Relaxed structures from a DFT study of Hf(NEtMe)4 adsorbed on fluorinated rutile SnO2(110), with 4.7 terminal F and 4.7 bridging F per nm²

They can include metastable forms and reference structures, such as a clean host or a free molecule. Learned potentials proposed many of the starting structures, and made any amorphous part.

A slab (C12F32H32HfN4O112Sn64), relaxed in r2SCAN+rVV10 with the first 104 atoms held:
257
Lattice="14.4465 0 0 -6.2327 11.8843 0 0 0 38" pbc="T T F"
F 0.001 -0.001 5
F 2.834 1.485 5
F 5.666 2.97 5
F 8.499 4.456 5
F -3.115 5.941 5
F -0.283 7.427 5
F 2.55 8.912 5
F 5.382 10.398 5
F 7.221 0.004 5.769
F 10.053 1.489 5.769
F -1.56 2.974 5.769
F 1.272 4.46 5.769
F 4.104 5.946 5.769
F 6.937 7.431 5.769
F -4.677 8.917 5.769
F -1.844 10.402 5.769
Sn -0.003 0.004 6.896
Sn 2.83 1.49 6.896
Sn 5.662 2.975 6.896
Sn 8.495 4.461 6.896
Sn -3.119 5.946 6.896
Sn -0.287 7.432 6.896
Sn 2.546 8.918 6.896
Sn 5.378 10.403 6.896
O 12.404 0.45 7.004
O 4.869 1.046 7.01
O 0.79 1.935 7.004
O 7.701 2.531 7.01
O 3.623 3.421 7.004
O 10.534 4.017 7.01
O 6.455 4.906 7.004
O -1.08 5.502 7.01
O 9.288 6.392 7.004
O 1.752 6.988 7.01
O -2.326 7.877 7.004
O 4.585 8.473 7.01
O 0.506 9.363 7.004
O 7.417 9.959 7.01
O 3.339 10.848 7.004
O -4.197 11.444 7.01
Sn 8.637 0.747 7.099
Sn 11.469 2.233 7.099
Sn -0.145 3.718 7.099
Sn 2.688 5.204 7.099
Sn 5.52 6.689 7.099
Sn 8.353 8.175 7.099
Sn -3.261 9.661 7.099
Sn -0.429 11.146 7.099
O 7.22 0.006 8.351
O 10.052 1.491 8.351
O -1.562 2.977 8.351
O 1.271 4.463 8.351
O 4.103 5.948 8.351
O 6.936 7.434 8.351
O -4.678 8.919 8.351
O -1.845 10.405 8.351
O -0.003 0.005 8.982
O 2.829 1.491 8.982
O 5.662 2.977 8.982
O 8.494 4.462 8.982
O -3.12 5.948 8.982
O -0.287 7.433 8.982
O 2.546 8.919 8.982
O 5.378 10.404 8.982
Sn 1.414 0.747 10.277
Sn 4.246 2.232 10.277
Sn 7.079 3.718 10.277
Sn 9.912 5.204 10.277
Sn -1.702 6.689 10.277
Sn 1.13 8.175 10.277
Sn 3.963 9.66 10.277
Sn 6.795 11.146 10.277
Sn 7.221 0.004 10.414
O 5.2 0.414 10.362
O 12.073 1.081 10.362
Sn 10.053 1.49 10.414
O 8.033 1.899 10.362
O 0.459 2.567 10.362
Sn -1.561 2.976 10.414
O 10.865 3.385 10.362
O 3.292 4.052 10.362
Sn 1.272 4.461 10.414
O -0.749 4.87 10.362
O 6.125 5.538 10.362
Sn 4.104 5.947 10.414
O 2.084 6.356 10.362
O 8.957 7.024 10.362
Sn 6.937 7.432 10.414
O 4.916 7.842 10.362
O -2.657 8.509 10.362
Sn -4.677 8.918 10.414
O 7.749 9.327 10.362
O 0.176 9.995 10.362
Sn -1.845 10.403 10.414
O -3.865 10.813 10.362
O 3.008 11.48 10.362
O -0.003 0.005 11.594
O 2.83 1.49 11.594
O 5.662 2.976 11.594
O 8.495 4.461 11.594
O -3.119 5.947 11.594
O -0.286 7.433 11.594
O 2.546 8.918 11.594
O 5.378 10.404 11.594
O 7.212 0.002 12.456
O 10.059 1.496 12.456
O -1.553 2.984 12.468
O 1.27 4.462 12.47
O 4.103 5.951 12.467
O 6.936 7.435 12.468
O -4.678 8.921 12.472
O -1.856 10.4 12.469
Sn -0.002 0.005 13.632
Sn 2.827 1.492 13.629
Sn 5.66 2.976 13.622
Sn 8.495 4.464 13.624
Sn -3.119 5.947 13.631
Sn -0.29 7.434 13.629
Sn 2.544 8.919 13.621
Sn 5.38 10.407 13.623
O 12.424 0.418 13.711
Sn 8.635 0.749 13.735
O 4.848 1.08 13.716
O 0.807 1.9 13.724
O 7.684 2.566 13.712
O 3.641 3.384 13.724
O 10.516 4.051 13.718
O 6.476 4.868 13.726
O -1.099 5.54 13.729
O 9.309 6.356 13.722
O 1.73 7.027 13.727
O -2.309 7.842 13.724
O 4.565 8.516 13.734
O 0.522 9.331 13.712
O 7.397 9.998 13.729
O 3.357 10.817 13.708
O -4.215 11.481 13.729
Sn 11.479 2.239 13.76
Sn -0.143 3.721 13.79
Sn 2.686 5.206 13.78
Sn 5.521 6.692 13.781
Sn 8.354 8.176 13.781
Sn -3.264 9.66 13.792
Sn -0.44 11.143 13.761
O 7.224 0.007 15.067
O 10.052 1.48 15.067
O 12.872 2.971 15.113
O 1.27 4.461 15.105
O 4.102 5.947 15.094
O 6.942 7.43 15.097
O -4.677 8.919 15.11
O -1.83 10.404 15.116
O 14.432 0.021 15.73
O 2.831 1.48 15.723
O 5.671 2.951 15.71
O 8.51 4.446 15.713
O 11.332 5.933 15.727
O -0.304 7.462 15.724
O 2.524 8.953 15.706
O 5.367 10.448 15.717
Sn 4.236 2.245 16.949
Sn 7.07 3.734 16.933
Sn 1.129 8.178 16.947
Sn 3.971 9.653 16.925
Sn 1.411 0.751 16.973
Sn 9.906 5.21 16.962
Sn -1.706 6.694 16.971
Sn 6.798 11.144 16.969
Sn 7.212 0.028 17.102
O 5.204 0.461 17.147
Sn 10.05 1.48 17.101
O 8.027 1.938 17.112
O 0.472 2.534 17.122
O 3.311 4.026 17.108
O -0.776 4.905 17.119
O 6.134 5.504 17.094
O 2.061 6.398 17.09
O 8.975 6.991 17.107
O 4.906 7.88 17.073
O -2.632 8.484 17.137
O 7.724 9.363 17.111
O -3.879 10.854 17.126
O 12.058 1.039 17.172
Sn -1.56 2.978 17.188
O 10.816 3.393 17.18
Sn 1.27 4.467 17.181
Sn 4.099 5.957 17.169
Sn 6.938 7.43 17.173
Sn 9.766 8.921 17.187
O 0.227 9.995 17.203
Sn -1.848 10.409 17.193
O 3.001 11.445 17.151
F 14.43 0.01 18.332
F 2.844 1.494 18.321
F 5.67 2.968 18.298
F 8.464 4.469 18.311
F 11.321 5.942 18.324
F -0.278 7.447 18.323
F 2.601 8.882 18.286
F 5.353 10.402 18.324
F 9.868 1.278 19.142
F 12.843 2.936 19.112
F 1.268 4.481 19.096
F 4.101 5.991 19.088
F 6.922 7.412 19.091
F -4.678 8.928 19.102
F -1.779 10.48 19.123
F 7.302 0.322 19.162
H 10.36 3.827 19.71
H 1.177 8.907 19.912
H 0.256 10.306 20.412
H 5.245 11.762 20.359
H 6.517 4.18 20.478
H 6.007 2.505 20.679
H 3.334 8.551 20.7
C 1.054 9.637 20.724
Hf 8.62 0.728 20.817
C 10.355 3.887 20.795
N 2.298 10.368 20.842
H 5.529 0.337 20.889
H 12.188 1.342 20.986
N 8.068 2.842 20.952
H 8.469 4.878 21.005
H 4.346 9.978 21.028
C 6.686 3.264 21.057
H 10.889 4.793 21.085
H 10.918 3.031 21.155
C 3.387 9.51 21.235
C 11.662 0.424 21.286
C 8.94 3.942 21.332
H 7.207 11.156 21.621
H -0.359 8.414 21.779
N 10.367 0.788 21.872
C 5.719 0.338 21.962
C 0.631 8.837 21.957
H 6.405 3.499 22.097
H 1.314 8.013 22.16
C 6.337 11.484 22.192
N 7.131 0.412 22.258
H 3.359 9.264 22.307
H 5.177 1.186 22.402
H 8.968 4.016 22.437
H -0.946 11.307 22.388
H 5.831 10.596 22.575
H 0.585 9.473 22.842
H 12.931 0.181 23.041
H 11.298 2.197 23.132
C 10.508 1.436 23.163
H 9.582 1.937 23.45
C 7.409 0.241 23.675
H 2.232 11.873 23.797
H 10.77 0.726 23.957
H 7.581 2.365 24.114
H 0.594 11.278 24.057
C 7.066 1.484 24.5
H 5.995 1.687 24.484
H 7.366 1.333 25.537

A slab (C12F32H32HfN4O112Sn64), relaxed in r2SCAN+rVV10 with the first 104 atoms held:
257
Lattice="14.4465 0 0 -6.2327 11.8843 0 0 0 38" pbc="T T F"
F 0.001 -0.001 5
F 2.834 1.485 5
F 5.666 2.97 5
F 8.499 4.456 5
F -3.115 5.941 5
F -0.283 7.427 5
F 2.55 8.912 5
F 5.382 10.398 5
F 7.221 0.004 5.769
F 10.053 1.489 5.769
F -1.56 2.974 5.769
F 1.272 4.46 5.769
F 4.104 5.946 5.769
F 6.937 7.431 5.769
F -4.677 8.917 5.769
F -1.844 10.402 5.769
Sn -0.003 0.004 6.896
Sn 2.83 1.49 6.896
Sn 5.662 2.975 6.896
Sn 8.495 4.461 6.896
Sn -3.119 5.946 6.896
Sn -0.287 7.432 6.896
Sn 2.546 8.918 6.896
Sn 5.378 10.403 6.896
O 12.404 0.45 7.004
O 4.869 1.046 7.01
O 0.79 1.935 7.004
O 7.701 2.531 7.01
O 3.623 3.421 7.004
O 10.534 4.017 7.01
O 6.455 4.906 7.004
O -1.08 5.502 7.01
O 9.288 6.392 7.004
O 1.752 6.988 7.01
O -2.326 7.877 7.004
O 4.585 8.473 7.01
O 0.506 9.363 7.004
O 7.417 9.959 7.01
O 3.339 10.848 7.004
O -4.197 11.444 7.01
Sn 8.637 0.747 7.099
Sn 11.469 2.233 7.099
Sn -0.145 3.718 7.099
Sn 2.688 5.204 7.099
Sn 5.52 6.689 7.099
Sn 8.353 8.175 7.099
Sn -3.261 9.661 7.099
Sn -0.429 11.146 7.099
O 7.22 0.006 8.351
O 10.052 1.491 8.351
O -1.562 2.977 8.351
O 1.271 4.463 8.351
O 4.103 5.948 8.351
O 6.936 7.434 8.351
O -4.678 8.919 8.351
O -1.845 10.405 8.351
O -0.003 0.005 8.982
O 2.829 1.491 8.982
O 5.662 2.977 8.982
O 8.494 4.462 8.982
O -3.12 5.948 8.982
O -0.287 7.433 8.982
O 2.546 8.919 8.982
O 5.378 10.404 8.982
Sn 1.414 0.747 10.277
Sn 4.246 2.232 10.277
Sn 7.079 3.718 10.277
Sn 9.912 5.204 10.277
Sn -1.702 6.689 10.277
Sn 1.13 8.175 10.277
Sn 3.963 9.66 10.277
Sn 6.795 11.146 10.277
Sn 7.221 0.004 10.414
O 5.2 0.414 10.362
O 12.073 1.081 10.362
Sn 10.053 1.49 10.414
O 8.033 1.899 10.362
O 0.459 2.567 10.362
Sn -1.561 2.976 10.414
O 10.865 3.385 10.362
O 3.292 4.052 10.362
Sn 1.272 4.461 10.414
O -0.749 4.87 10.362
O 6.125 5.538 10.362
Sn 4.104 5.947 10.414
O 2.084 6.356 10.362
O 8.957 7.024 10.362
Sn 6.937 7.432 10.414
O 4.916 7.842 10.362
O -2.657 8.509 10.362
Sn -4.677 8.918 10.414
O 7.749 9.327 10.362
O 0.176 9.995 10.362
Sn -1.845 10.403 10.414
O -3.865 10.813 10.362
O 3.008 11.48 10.362
O -0.003 0.005 11.594
O 2.83 1.49 11.594
O 5.662 2.976 11.594
O 8.495 4.461 11.594
O -3.119 5.947 11.594
O -0.286 7.433 11.594
O 2.546 8.918 11.594
O 5.378 10.404 11.594
O 7.231 0.012 12.455
O 10.064 1.498 12.47
O -1.562 2.979 12.473
O 1.27 4.466 12.47
O 4.101 5.949 12.471
O 6.934 7.434 12.473
O 9.754 8.912 12.467
O -1.852 10.399 12.452
Sn -0.004 0.007 13.632
Sn 2.828 1.491 13.626
Sn 5.662 2.978 13.626
Sn 8.493 4.463 13.632
Sn 11.323 5.946 13.627
Sn -0.289 7.433 13.618
Sn 2.55 8.921 13.621
Sn 5.38 10.407 13.631
O 12.424 0.416 13.729
O 4.851 1.079 13.715
O 0.81 1.899 13.728
O 7.683 2.566 13.721
O 3.643 3.382 13.733
O 10.513 4.053 13.731
O 6.474 4.87 13.728
O -1.103 5.541 13.733
O 9.304 6.357 13.727
O 1.732 7.03 13.74
O -2.312 7.843 13.715
O 4.567 8.514 13.73
O 0.525 9.331 13.712
Sn -3.276 9.654 13.749
O 7.399 9.996 13.733
O 3.359 10.818 13.715
Sn -0.426 11.148 13.726
O -4.215 11.478 13.718
Sn 8.649 0.756 13.761
Sn 11.473 2.237 13.794
Sn -0.145 3.72 13.784
Sn 2.687 5.206 13.785
Sn 5.519 6.69 13.784
Sn 8.346 8.173 13.793
O 7.216 0.001 15.065
O 10.042 1.483 15.119
O -1.558 2.975 15.113
O 1.272 4.459 15.105
O 4.106 5.946 15.105
O 6.935 7.431 15.115
O -4.665 8.925 15.112
O -1.841 10.402 15.05
O 2.836 1.469 15.722
O 5.675 2.958 15.723
O 8.495 4.449 15.732
O 11.308 5.966 15.724
O -0.309 7.463 15.707
O 2.544 8.958 15.714
O 5.368 10.43 15.731
O -6.226 11.881 15.733
Sn 4.238 2.247 16.945
Sn -1.705 6.684 16.936
Sn 1.138 8.166 16.913
Sn 1.411 0.757 16.968
Sn 7.073 3.724 16.971
Sn 9.905 5.207 16.976
Sn 3.967 9.667 16.965
Sn 6.795 11.154 16.977
Sn 7.209 0.006 17.097
O 5.176 0.437 17.126
O 12.085 1.051 17.141
O 0.482 2.54 17.133
O 10.841 3.424 17.123
O 3.307 4.022 17.123
O -0.766 4.915 17.105
O 6.136 5.503 17.129
O 2.063 6.395 17.089
O 8.98 6.998 17.139
O 4.892 7.883 17.116
O 7.734 9.369 17.129
O 0.188 9.962 17.123
Sn -1.843 10.405 17.07
Sn 10.051 1.499 17.195
O 7.983 1.909 17.177
Sn -1.562 2.982 17.19
Sn 1.27 4.467 17.182
Sn 4.102 5.953 17.182
Sn 6.932 7.435 17.192
O -2.616 8.497 17.178
Sn 9.762 8.924 17.185
O -3.846 10.857 17.176
O 2.985 11.442 17.198
F 0.015 0.004 18.335
F 2.847 1.493 18.327
F 5.66 2.948 18.326
F 8.489 4.453 18.333
F -3.106 5.971 18.33
F -0.277 7.455 18.314
F 2.519 8.92 18.315
F 5.365 10.413 18.335
F 9.995 1.504 19.121
F -1.564 3.012 19.108
F 1.257 4.536 19.107
F 4.057 5.962 19.104
F 6.939 7.444 19.109
F -4.615 8.971 19.119
F -1.621 10.445 19.133
F 0.696 11.735 19.146
H -2.098 8.005 19.767
H 4.306 3.107 20.236
H 1.531 8.247 20.248
H 2.525 10.301 20.252
H -0.531 6.828 20.628
H 2.599 1.101 20.692
H -2.926 9.218 20.678
H 3.167 11.874 20.7
C -2.262 8.369 20.774
Hf -0.426 10.997 20.813
H -3.352 11.268 20.825
H 1.78 6.638 20.878
C 1.368 7.619 21.123
C 2.654 10.99 21.086
C 3.111 0.346 21.29
N 4.55 0.582 21.33
C 4.179 3.074 21.317
N -0.931 8.734 21.31
C -0.112 7.471 21.399
H -2.738 7.585 21.366
H 3.111 3.078 21.534
H 4.602 3.996 21.72
N 1.363 11.312 21.686
H 5.973 2.017 21.82
H 3.306 10.496 21.82
C 4.896 1.875 21.927
H 8.119 2.089 21.941
H 1.941 8.035 21.95
H 2.673 0.357 22.299
H -0.32 6.979 22.353
H -3.142 9.738 22.549
H 9.562 1.309 22.566
N -1.043 9.565 22.569
C 8.508 1.493 22.769
C 7.732 0.187 22.923
H 4.683 1.845 23.01
H 0.992 9.418 23.063
H 6.73 0.401 23.317
C -2.355 9.553 23.272
H -2.575 7.397 23.524
C 0.028 9.28 23.535
H 8.438 2.082 23.686
H 2.003 11.451 23.684
H -2.316 10.44 23.908
H -0.052 8.281 23.963
C -2.674 8.316 24.101
H -0.073 10.013 24.334
H -3.711 8.381 24.434
H -2.047 8.235 24.987

A slab (C12F32H32HfN4O112Sn64, net moment 2 μB), relaxed in r2SCAN+rVV10 with the first 104 atoms held:
257
Lattice="14.4465 0 0 -6.2327 11.8843 0 0 0 38" pbc="T T F"
F 0.001 -0.001 5
F 2.834 1.485 5
F 5.666 2.97 5
F 8.499 4.456 5
F -3.115 5.941 5
F -0.283 7.427 5
F 2.55 8.912 5
F 5.382 10.398 5
F 7.221 0.004 5.769
F 10.053 1.489 5.769
F -1.56 2.974 5.769
F 1.272 4.46 5.769
F 4.104 5.946 5.769
F 6.937 7.431 5.769
F -4.677 8.917 5.769
F -1.844 10.402 5.769
Sn -0.003 0.004 6.896
Sn 2.83 1.49 6.896
Sn 5.662 2.975 6.896
Sn 8.495 4.461 6.896
Sn -3.119 5.946 6.896
Sn -0.287 7.432 6.896
Sn 2.546 8.918 6.896
Sn 5.378 10.403 6.896
O 12.404 0.45 7.004
O 4.869 1.046 7.01
O 0.79 1.935 7.004
O 7.701 2.531 7.01
O 3.623 3.421 7.004
O 10.534 4.017 7.01
O 6.455 4.906 7.004
O -1.08 5.502 7.01
O 9.288 6.392 7.004
O 1.752 6.988 7.01
O -2.326 7.877 7.004
O 4.585 8.473 7.01
O 0.506 9.363 7.004
O 7.417 9.959 7.01
O 3.339 10.848 7.004
O -4.197 11.444 7.01
Sn 8.637 0.747 7.099
Sn 11.469 2.233 7.099
Sn -0.145 3.718 7.099
Sn 2.688 5.204 7.099
Sn 5.52 6.689 7.099
Sn 8.353 8.175 7.099
Sn -3.261 9.661 7.099
Sn -0.429 11.146 7.099
O 7.22 0.006 8.351
O 10.052 1.491 8.351
O -1.562 2.977 8.351
O 1.271 4.463 8.351
O 4.103 5.948 8.351
O 6.936 7.434 8.351
O -4.678 8.919 8.351
O -1.845 10.405 8.351
O -0.003 0.005 8.982
O 2.829 1.491 8.982
O 5.662 2.977 8.982
O 8.494 4.462 8.982
O -3.12 5.948 8.982
O -0.287 7.433 8.982
O 2.546 8.919 8.982
O 5.378 10.404 8.982
Sn 1.414 0.747 10.277
Sn 4.246 2.232 10.277
Sn 7.079 3.718 10.277
Sn 9.912 5.204 10.277
Sn -1.702 6.689 10.277
Sn 1.13 8.175 10.277
Sn 3.963 9.66 10.277
Sn 6.795 11.146 10.277
Sn 7.221 0.004 10.414
O 5.2 0.414 10.362
O 12.073 1.081 10.362
Sn 10.053 1.49 10.414
O 8.033 1.899 10.362
O 0.459 2.567 10.362
Sn -1.561 2.976 10.414
O 10.865 3.385 10.362
O 3.292 4.052 10.362
Sn 1.272 4.461 10.414
O -0.749 4.87 10.362
O 6.125 5.538 10.362
Sn 4.104 5.947 10.414
O 2.084 6.356 10.362
O 8.957 7.024 10.362
Sn 6.937 7.432 10.414
O 4.916 7.842 10.362
O -2.657 8.509 10.362
Sn -4.677 8.918 10.414
O 7.749 9.327 10.362
O 0.176 9.995 10.362
Sn -1.845 10.403 10.414
O -3.865 10.813 10.362
O 3.008 11.48 10.362
O -0.003 0.005 11.594
O 2.83 1.49 11.594
O 5.662 2.976 11.594
O 8.495 4.461 11.594
O -3.119 5.947 11.594
O -0.286 7.433 11.594
O 2.546 8.918 11.594
O 5.378 10.404 11.594
O 7.212 0.001 12.457
O 10.06 1.495 12.457
O -1.552 2.983 12.47
O 1.27 4.462 12.471
O 4.105 5.949 12.469
O 6.937 7.433 12.47
O -4.677 8.919 12.474
O -1.856 10.398 12.47
Sn -0.001 0.005 13.632
Sn 2.827 1.49 13.63
Sn 5.66 2.975 13.621
Sn 8.497 4.463 13.622
Sn -3.118 5.947 13.631
Sn -0.289 7.433 13.628
Sn 2.544 8.918 13.618
Sn 5.381 10.406 13.622
O 12.425 0.418 13.716
Sn 8.636 0.748 13.734
O 4.848 1.078 13.718
O 0.808 1.899 13.729
O 7.684 2.565 13.716
O 3.641 3.383 13.728
O 10.517 4.05 13.72
O 6.477 4.867 13.735
O -1.099 5.538 13.73
O 9.309 6.354 13.728
O 1.73 7.026 13.729
O -2.309 7.841 13.729
O 4.566 8.515 13.737
O 0.523 9.329 13.717
O 7.399 9.997 13.731
O 3.358 10.816 13.714
O -4.215 11.479 13.731
Sn 11.48 2.238 13.761
Sn -0.142 3.72 13.792
Sn 2.687 5.205 13.781
Sn 5.521 6.691 13.782
Sn 8.355 8.176 13.783
Sn -3.264 9.659 13.795
Sn -0.441 11.141 13.762
O 7.224 0.009 15.069
O 10.05 1.483 15.071
O 12.872 2.97 15.117
O 1.271 4.462 15.109
O 4.103 5.947 15.098
O 6.941 7.431 15.102
O -4.677 8.919 15.116
O -1.83 10.406 15.121
O -0.01 0.018 15.734
O 2.833 1.473 15.727
O 5.669 2.945 15.711
O 8.515 4.441 15.717
O 11.334 5.93 15.731
O -0.304 7.456 15.725
O 2.526 8.948 15.706
O 5.373 10.444 15.717
Sn 7.07 3.732 16.924
Sn 1.129 8.175 16.941
Sn 3.972 9.65 16.917
Sn 1.413 0.748 16.979
Sn 4.235 2.24 16.952
Sn 9.909 5.208 16.964
Sn -1.704 6.691 16.974
Sn 6.801 11.143 16.97
Sn 7.216 0.022 17.101
Sn 10.051 1.48 17.103
O 8.023 1.935 17.135
O 0.476 2.532 17.127
O 3.313 4.024 17.115
O -0.775 4.903 17.129
O 6.136 5.501 17.103
O 2.064 6.398 17.101
O 8.974 6.985 17.117
O 4.904 7.878 17.088
O -2.63 8.48 17.144
O 7.725 9.36 17.124
O -3.875 10.85 17.143
O 5.21 0.459 17.17
O 12.058 1.036 17.178
Sn -1.556 2.974 17.191
O 10.818 3.392 17.194
Sn 1.271 4.466 17.185
Sn 4.1 5.953 17.172
Sn 6.938 7.429 17.177
Sn 9.768 8.917 17.192
O 0.23 9.991 17.2
Sn -1.845 10.405 17.2
O 3.007 11.443 17.155
F 14.429 0.009 18.339
F 2.845 1.493 18.329
F 5.669 2.972 18.303
F 8.467 4.453 18.326
F 11.321 5.941 18.332
F -0.273 7.448 18.327
F 2.584 8.907 18.293
F 5.352 10.396 18.325
F 9.857 1.286 19.15
F 12.855 2.929 19.117
F 1.273 4.485 19.102
F 4.106 5.99 19.096
F 6.919 7.399 19.1
F 9.769 8.914 19.11
F -1.749 10.457 19.131
F 7.354 0.257 19.184
H 10.477 3.863 19.73
H 1.227 8.716 20.069
H 6.734 4.221 20.317
H 5.261 11.752 20.291
H 0.344 10.195 20.448
H 6.161 2.558 20.578
H 4.437 9.8 20.606
H 3.366 8.378 20.685
H 5.588 0.362 20.808
Hf 8.661 0.649 20.847
C 10.495 3.87 20.816
C 1.141 9.535 20.787
N 2.403 10.254 20.809
C 6.83 3.329 20.944
H 12.231 1.28 20.997
N 8.2 2.88 20.979
H 11.021 2.974 21.128
H 11.068 4.741 21.135
H 8.631 4.912 21.12
C 3.534 9.392 21.056
C 11.692 0.355 21.248
C 9.094 3.954 21.384
H 7.231 11.053 21.501
C 5.732 0.387 21.889
N 10.404 0.699 21.868
H 6.511 3.626 21.954
H -0.194 8.463 22.072
C 0.793 8.919 22.144
H 3.712 9.336 22.139
C 6.362 11.349 22.092
N 7.142 0.46 22.244
H 5.162 1.235 22.289
H -0.947 11.356 22.299
H 1.506 8.144 22.424
H 5.85 10.442 22.416
H 9.132 3.933 22.486
H 0.773 9.679 22.924
H 6.729 11.869 22.978
H 11.362 2.083 23.136
C 10.578 1.314 23.173
H 9.659 1.803 23.504
C 7.333 0.402 23.689
H 8.363 0.107 23.902
H 10.864 0.589 23.944
H 7.642 2.525 24.036
H 0.458 11.496 24.099
H 5.972 2.002 24.259
C 7.013 1.713 24.404
H 7.184 1.609 25.477
